DFT results

## ordered PtGe$_{0.5}$Si$_{0.5}$(0 1 0) slab (No. 11), 3.7 Å thick
PBE results
DOS within ~0.2 eV of E$_{F}$: 0.615 states/eV per atom